DFT results

cuprite Cu2O, phosphorus interstitial by DD-RSH-CAM (remark: this charge state isn't settled) -> minimum P–Cu interatomic distance in charge state +2 2.30 Å
cubic C (Fd-3m), defect pair of aluminum at a substitutional site and a hydrogen interstitial, net magnetization 0 μB (q = 0), 1 μB (q = -1) by hybrid DFT (HSE06) (remark: the pair isn't bound at some charges; other motions may carry the capture; one vibration describes it poorly; from an extrapolated curve; such barriers missed their lab check, and real ones can be far lower) -> Marcus barrier for hole capture in charge state -1 0.50 eV
beta-Ga2O3, defect pair of magnesium incorporated on the gallium sublattice and silicon incorporated on the gallium sublattice, charge 0, at a 6-fold site of Ga and a 4-fold site of Ga, C1 symmetry, local vibrational mode: the highest of 4, mainly a stretch of O-Si by DFT (r2SCAN) (remark: its lab check passed, but had no case like this) -> Δω_harm (²⁸Si→³⁰Si at defect Si) -12.1 cm^-1, Δω_harm (¹⁶O → ¹⁸O at an O site 1.63 Å from the defect Si) -24.0 cm^-1
zinc-blende BN, titanium incorporated on the boron sublattice, charge 0, spin 1/2, about D2d symmetry, nucleus: B with 4 N at 1.53 to 1.58 Å, 2.61 Å from the atom with the most spin, mean of 4 alike by PBEsol on HSE06 geometries -> isotropic hyperfine parameter a for ¹¹B -0.61 MHz, dipolar hyperfine coupling T of ¹¹B (A∥ = a_iso + 2T) 1.20 MHz, e²qQ/h for ¹¹B 0.28 MHz, Voronoi spin population of the atom 0.003 electrons
V_O–H complex near the a-HfO2/a-SiO2 interface, within non-crystalline HfO2, 2.7 Å from interface no. 1 by TASK (remark: one site in one model; the passivant doesn't stay bonded at the defect; a nearby site is lower; a lower state of another sort isn't counted; the same calculation in HSE06 missed its lab check) -> (+3/+1) charge transition level above the VBM of amorphous HfO2 2.07 eV
a-InGaO (In:Ga = 1:2), In atom (neighbours O at 2.02, 2.16, 2.18, 2.20, 2.26 and 2.51 Å; nearest metal Ga at 3.11 Å), melt-quench model no. 5, without defects by LAK ΔSCF on r²SCAN geometries (remark: not checked against measurements; a learned potential made the glass) -> In 3d BE shift vs. mean In BE of the defect-free film 0.05 eV
bare (110) surface of NiAl, ordered monolayer of the carboxylic acid C13H23F3O2 (R-COOH → RCOO* + ½ H2, R = 12,12,12-trifluorododecyl), areal density 3.46 nm⁻², 2-molecule supercell by optB88-vdW on rev-vdW-DF2 geometries (remark: not checked against measurements) -> reaction energy per molecule relative to the uncoated surface and gas-phase molecules (negative = favorable) -3.02 eV
O interstitial in an amorphous In-Zn mixed oxide (In:Zn = 2:1 by moles of metal), at a site where it rests at charge 0 as a peroxide ion, with O bonded to In at 2.16 Å, In at 2.36 Å, In at 2.43 Å, In at 2.57 Å, and O bonded to In at 2.20 Å, In at 2.31 Å, Fermi level at the conduction band minimum, against ½O2 by DD-PBE0 (remark: a learned potential made the glass; not checked against measurements, and a related check on crystals missed; one site in one model) -> defect formation energy E^f[X^q] for q = -2 -0.84 eV
rhombohedral Bi2Se3 (R-3m), germanium incorporated on the selenium sublattice, Wyckoff position 6c, coordinated by 3 Bi at an average distance of 2.85 Å by r²SCAN+rVV10 -> unpaired electron count at charge +4 0.0, unpaired electron count at charge +3 1, unpaired electron count at charge +2 0.0, unpaired electron count at charge 0 0.0, unpaired electron count at charge -1 1, unpaired electron count at charge -2 0.0
a-InZnO (In:Zn = 1:5), O atom (bonded to 4 Zn; 3.44 Å from the defect) at interstitial H (charge +1; as a hydroxyl; nearest metals Zn at 2.2 Å, Zn at 2.4 Å, Zn at 2.4 Å, Zn at 2.7 Å and In at 2.7 Å) by DFT (r2SCAN) (remark: such values missed their lab check; a learned potential made the glass; includes a lasting rearrangement of the glass) -> ¹⁷O QCC (C_Q) -2.88 MHz, asymmetry parameter η of the electric field gradient tensor 0.67
transition state of the gas-phase protolysis Ti(CH3)2Cp2 + HI → Ti(CH3)Cp2I + CH4, step 2 of the 2-step path with 2S+1 = 1 by ωB97X-D3(BJ) -> interatomic distance R(Ti-C) for the bond cleaved during the reaction 2.75 Å, Mayer bond order of the Ti–C bond broken in the reaction 0.32, interatomic distance R(H-I) for the bond cleaved during the reaction 2.64 Å, Mayer bond order of the H–I bond broken in the reaction 0.12, r_Ti–I (bond formed during the reaction) 3.73 Å, Mayer bond order (MBO) of the Ti–I bond created during the reaction 0.38
the reaction Ru(tmm)(CO)* → Ru(CO)* + tmm* on Al/Ru-terminated RuAl(110), tmm: trimethylenemethane by rev-vdW-DF2 (remark: this method missed its lab check; no saddle, and the path may rise further) -> top of the proposed energy profile, referenced to the adsorbed reactant 0.69 eV
a-GaZnO (Ga:Zn = 5:1), O atom (neighbours Ga at 1.84 Å (which has 4 O), Ga at 2.01 Å (4 O), Zn at 2.05 Å (5 O), Ga at 2.23 Å (5 O); 2.58 Å from the defect) at an O vacancy (charge +2; the missing O was bonded to 3 Ga; nearest metals Ga at 2.1 Å, Ga at 2.6 Å, Ga at 2.7 Å, Ga at 2.9 Å and Ga at 3.8 Å) by r²SCAN ΔSCF (remark: not checked against measurements; a learned potential made the glass; includes a lasting rearrangement of the glass; without the cell's charged background, about 0.2 eV higher per unit of positive charge) -> O 1s BE shift vs. mean O BE of the defect-free film 0.18 eV
m-ZrO2, defect pair of hafnium incorporated on the zirconium sublattice and nitrogen incorporated on the oxygen sublattice, charge 0, spin 1/2, on the O site with 3 Zr at a mean 2.09 Å, about C1 symmetry, nucleus: Hf with 6 O at 2.04 to 2.24 Å and 1 N at 2.11 Å, part of the defect, 2.11 Å from the atom with the most spin by DD-PBE0 on HSE06 geometries (remark: this charge is never the stable one) -> Voronoi spin population of the atom -0.002 electrons
hydroxylated α-Al2O3(1-102), with 4.1 terminal OH and 4.1 bridging OH per nm², after replacing 5.8 OH per nm² by F, 1.22 nm² cell by r²SCAN+rVV10 (remark: a rebuilt layer, which a real surface needn't reach; the starting surface has a lower form) -> N_broken (back bonds, per cell) 5
polar orthorhombic (Pca21) ZrO2 with Al on 12.5% of the cation sites and compensating vacancies on 3.12% of the O sites, (001) film at +2% biaxial strain, one quasi-random Zr28Al4O62 cell, single domain, axis 1 the long one and 3 along the polarization as counted from fluorite by r²SCAN+rVV10 (remark: not checked against measurements; the polar phase is strongly distorted; a more distorted form of the stress-free polar phase is lower) -> elastic constant C44 68 GPa, elastic constant C55 19 GPa, elastic constant C66 49 GPa
O2 on (211)-oriented iridium with a preadsorbed MeCp density of 1.6 × 10¹⁴ cm⁻², 1.82 nm² surface supercell by RPBE//rev-vdW-DF2 (remark: the same calculation in rev-vdW-DF2 missed its lab check on clean surfaces; an adsorbed state may be short-lived) -> adsorption energy, with more negative values meaning stronger binding -2.03 eV
cubic W (Pm-3n), Ir dissolved by optB86b-vdW on r²SCAN geometries (remark: the same calculation in r2SCAN missed its lab check) -> equilibrium activation enthalpy of interstitial diffusion, with its most stable site as the zero of energy 7.66 eV
the reaction HF* → F* + H* on Si-terminated TaSi2(10-12) precovered with 19.6 F per nm², 1.53 nm² cell by optB88-vdW//rev-vdW-DF2 (remark: the same calculation in rev-vdW-DF2 missed its lab check on clean surfaces' barriers; the layer has a lower arrangement that the search missed; the surface itself rearranges; counts from the reactant's rearranged layer; the top may be too high, as its layer is in a higher form than the reactant's; may include a further rebuilding of the surface; a lower path, on which other bonds change too, may exist) -> ETS − E(gas-phase reactant) 1.48 eV
interstitial H in amorphous In-Ga-Sn oxide (In:Ga:Sn = 1:1:1), mean over sites, Fermi level at the conduction band minimum, against ½H2 by DD-PBE0 (remark: a learned potential made the glass; not checked against measurements) -> defect formation energy E^f[X^q] for q = +1 -0.69 eV, energy of formation at charge -1, taking only the hydride form for charge -1 1.01 eV
α-cristobalite SiO2(101) with 4.9 single silanols per nm², after adding 4.9 HCl per nm², one impact of a neutral 25 eV Ar atom, incident at 0° to the surface normal, trajectory 1.69 Å from H (height 0.7 Å above the top) and 1.79 Å from a top-level O, 0 K slab by r²SCAN molecular dynamics (remark: one trajectory, not a mean) -> max. Ar depth relative to the highest host atom (positive below, negative above) 1.70 Å, minimum projectile–Cl distance along the trajectory 2.33 Å, minimum projectile–H distance along the trajectory 1.70 Å, minimum projectile–O distance along the trajectory 1.96 Å, minimum projectile–Si distance along the trajectory 1.64 Å, peak recoil kinetic energy of any single Si atom in the slab 2.10 eV
Ge–Ge bond cleavage by water in the Ge cluster model Ge(OH)2F-GeH3 in the aqueous phase, 3 additional explicit water molecules, pure water, associative mechanism by ωB97M-V/C-PCM//B3LYP-D4 (remark: this method missed its lab check; ωB97M-V's barriers for Ge and SiGe are far above those from measured etch rates) -> activation free energy at 25 °C (largest rise from the reactants or any earlier minimum) 164.0 kJ mol⁻¹, log10 of the Eyring rate constant per bond (s⁻¹) in pure water at 25 °C -15.9
wurtzite GaN (P63mc), B on Ga's site next to Mn on Ga's site, charge -1, C1 symmetry, atom: the defect's B, with 4 N as neighbours by DFT (r2SCAN) -> highest local vibrational mode (LVM) frequency with only this atom allowed to move 694 cm^-1, middle principal Einstein frequency of the atom with the rest of the lattice held fixed 600 cm^-1, Einstein wavenumber along the softest principal axis (all other atoms fixed) 582 cm^-1
interstitial-type O defect near the boundary of non-crystalline Al2O3 on non-crystalline InGa3Zn2O8, 1.9 Å into the amorphous InGa3Zn2O8 from interface 1, bonded to 2 Ga + 1 Zn at charge +1, bonded to 1 Ga + 1 In + 1 Zn at charge -2 by hybrid DFT (HSE06) (remark: one site in one model; includes a wider rearrangement of the stack; the defect moves or rebonds away from this site; not converged with the cell's size; this method missed its lab check; includes rebonding) -> total mass-weighted displacement, 0/-2 22.3 amu^½ Å
bare AlN(10-10), recoil ejection of Al from the surface, kick 50° from the outward normal at a random open azimuth to the Al atom, which has 3 Al-N bonds to the surface and lies 0.21 Å below the highest atom, 0.93 nm² cell at 0 K by r²SCAN molecular dynamics (remark: not checked against measurements; it probably has to squeeze past another atom; a weaker kick sends it skimming sideways, and might free it in the end) -> minimum recoil energy for ejection 22.2 eV, threshold recoil energy as a multiple of the removal energy without relaxation 1.89
HfF4 (100), ligand transfer F* + AlCl3 → Cl* + AlFCl2, which hands Cl to a top Hf atom (originally bonded to 6 F), surface unit cell of 1.52 nm² by r²SCAN+rVV10 (remark: this method missed its lab check on barriers) -> activation barrier relative to the adsorbed state 0.33 eV, transition-state energy relative to the separated reactants -1.47 eV, activation energy of the reverse reaction, measured from the adsorbed products 0.56 eV
amorphous In-Ga-Zn oxide (In:Ga:Zn = 1:4:1), Ga atom (bonded to 5 O; 3.97 Å from the defect) at interstitial H (charge -1; as a hydroxyl; nearest metals Zn at 2.4 Å, Ga at 2.5 Å, In at 2.6 Å, Zn at 2.7 Å and Zn at 2.7 Å) by DFT (r2SCAN) (remark: not checked against measurements; a learned potential made the glass; it may ionize in a larger cell; metals trap two of the electrons, and in HSE06 such forms are almost never as stable as charge +1; without the cell's charged background, about 0.2 eV higher per unit of positive charge; with the core hole its sign may differ) -> initial-state Ga 1s core-level shift (CLS) from the mean Ga binding energy in the defect-free film -0.05 eV, Ga 1s binding energy shift without final-state effects, relative to the same atom in the absence of the defect -0.13 eV
amorphous In-Ga oxide (In:Ga = 2:1), O atom (bonded to 2 In and 1 Ga; 3.29 Å from the defect) at an O vacancy (charge 0; the missing O was bonded to 4 In; nearest metals In at 1.6 Å, In at 2.2 Å, In at 2.2 Å, In at 2.6 Å and In at 3.6 Å) by DFT (r2SCAN) (remark: not checked against measurements; a learned potential made the glass; with the core hole its sign may differ) -> initial-state O 1s core-level shift (CLS) from the mean O binding energy in the defect-free film -0.38 eV, O 1s binding energy shift without final-state effects, relative to the same atom in the absence of the defect -0.12 eV
anatase-phase TiO2 with 1 Ti replaced by Gd and 1 O replaced by F in a cell of 16 formula units, relaxed to zero stress, lowest-energy configuration sampled by HSE06 on r²SCAN+rVV10 geometries (remark: the same calculation in r2SCAN+rVV10 missed its lab check; the rutile cell can't hold a distortion that may lower it; the frozen 4f shell biases this method; these methods wrongly put other TiO2 phases below rutile) -> relative energy (rutile = 0) -103.0 meV per formula unit
vacuum-separated ZrO2 (100) slab containing 6 cation planes and constructed from the non-centrosymmetric orthorhombic structure (space group Pca2_1), c-polar, 1×2 surface cell (51 Å²), clean faces, 2 Ga_Zr + 1 V_O, in the middle of the film by one-shot HSE06 on r²SCAN+rVV10 orbitals and geometries (remark: not checked against measurements; the doped film is only metastable; the k-mesh can miss a band edge) -> ionisation energy on the higher-vacuum-level side 8.36 eV, lower of the two faces' vacuum levels minus the valence band edge energy 7.69 eV, E_vac − E_CBM at the surface with the higher vacuum level 3.87 eV, electron affinity of the surface with the lower vacuum level 3.19 eV, calculated energy band gap (counting any surface states) 4.5 eV
cleavage of the Y–O bond by H2O2 (O–O bond retained) in water for the Y(OH)F(H2O)-OY(OH)2(H2O) cluster model of Y2O3, microsolvated by 3 extra waters, 1 mol/L etchant, metal binds the entering ligand first by PBE0-D3(BJ)/SMD//B3LYP-D4 (remark: this method missed its lab check; the change with temperature is unreliable; the metal has fewer neighbors than in many solids, so may react far more easily than its film; the metal may hold too few waters; ωB97M-V's barriers on metals are below measured ones; forms with a further bridge, which can be much lower, were left out) -> base-10 logarithm of the per-bond Eyring rate in s⁻¹ at 80 °C and an etchant concentration of 1 mol L⁻¹ 8.0
rhombohedral perovskite LaAlO3, defect pair of sulfur incorporated on the oxygen sublattice and an oxygen-site vacancy, ground-state configuration along the migration path by DFT (r2SCAN) (remark: rough, as the host's stress is far from linear; a rival form or path lies close; not checked against measurements) -> ΔV_rel (q = +2, EF = EV) 16.6 Å^3, relaxation volume of the defect with charge +2, electron chemical potential at the CBM 14.7 Å^3